Simulation summary

Neutral Hᵢ in TaW₃N₄ (tantalum tungsten nitride) (Pmm2) (supercell of 32 atoms) was studied in r²SCAN+D3(BJ)-ATM+SOC, where its average DOS within approximately ±0.4 eV of the Fermi level equals 0.400 states/eV per atom.